r2SCAN gives rhombohedral Ag6Zn3Al2 (R-3m, No. 166) a states at the Fermi level of 0.30 per eV per atom.